Calculated properties

Al8Ca3Sr [R3m, rhombohedral] by r2SCAN → computed band gap 0.00 eV
Al13Au9Ca4 [P-6m2, hexagonal] by r2SCAN → unscreened plasma energy of the conduction electrons 3.93 eV, minimum principal-axis bare plasma energy ħω_p,min 2.81 eV, lowest volume plasmon energy Ep 13.34 eV, −Re(ε)/Im(ε) at a wavelength of 633 nm 1.0, solar absorptance of an opaque sample 31 %, T_lum (film thickness 10 nm) 37 %
Ga2PdMgSc4 [R-3m, rhombohedral] by r2SCAN → real part ε1 of the complex permittivity for 633 nm light -0.83, imaginary part of the relative permittivity at 633 nm 20
NbMo6Cr [Amm2] by r2SCAN → mean Nb Bader volume 14.2 Å^3, mean Mo Bader volume 16.2 Å^3, mean Cr Bader volume 12.4 Å^3
RbMnP [P4/nmm] by r2SCAN+rVV10 → mean Rb Bader volume 27.7 Å^3, mean Mn Bader volume 13.6 Å^3, mean P Bader volume 30.8 Å^3
Pt4SrP6 [C2/c, monoclinic] by r2SCAN → single-crystal elastic constant C44 53.3 GPa, single-crystal elastic constant C55 58.4 GPa, single-crystal elastic constant C66 122 GPa, single-crystal elastic constant C15 3.2 GPa, single-crystal elastic constant C25 -1.6 GPa, single-crystal elastic constant C35 -7.0 GPa
CdHg4F10 [I4/m, tetragonal] by r2SCAN → valence-band separation Ev1 − Ev2 0.00 eV
BiAu2Sb2 [R-3m, rhombohedral] by r2SCAN+rVV10 → single-crystal elastic constant C11 97.4 GPa, single-crystal elastic constant C12 62.0 GPa, single-crystal elastic constant C13 67.8 GPa, single-crystal elastic constant C33 86.6 GPa, single-crystal elastic constant C44 5.7 GPa, single-crystal elastic constant C14 8.4 GPa
Y2SbSe [Pmmn, orthorhombic], 121Sb Mössbauer spectrum by r2SCAN+rVV10 → chemical isomer shift of antimony with respect to InSb 1.67 mm/s, signed quadrupole coupling constant (QCC) of Sb -0.43 mm/s, electric field gradient (EFG) Vzz at antimony nuclei 0.98 ×10²¹ V/m², quadrupole asymmetry parameter for antimony 0.72
In3Zr4 [P6/mmm, hexagonal] by r2SCAN (remark: metallic, and in good metals electrons carry most of the heat) → K/G 1.38, longitudinal acoustic velocity 5.20 km s⁻¹, transverse sound velocity 3.16 km s⁻¹, mean sound velocity vm 3.49 km s⁻¹, TD 370 K, κL,min 0.81 W/mK
C29H33BNO2P [P1, triclinic] by r2SCAN+rVV10 → shear modulus 3.4 GPa, modulus of elasticity in tension 9.3 GPa, Poisson ratio 0.36, D_calc 1.26 g/cm^3, bulk modulus 10.8 GPa, universal elastic anisotropy index 3.3
HfMg14Y [Amm2, orthorhombic] by r2SCAN → formation energy 0.05 eV/atom